According to r²SCAN on HSE06 geometries, Al_Si–Co_i in Si-I (charge 0, spin 1, about C3v symmetry, nucleus: Si with 4 Si at 2.35 to 2.36 Å, 4.53 Å from the atom with the most spin, mean of 3 alike) has a Voronoi atomic spin population ρ of 0.006 electrons.
According to r²SCAN on HSE06 geometries, F on C's site in 4H-SiC in P63mc (4H polytype, charge +2, spin 1/2, on the quasi-cubic site of C, about Cs symmetry, nucleus: C with 4 Si at 1.87 to 1.89 Å, 4.55 Å from the atom with the most spin, mean of 2 alike) (remark: this charge is never the stable one) has a Voronoi atomic spin population ρ of 0.009 electrons.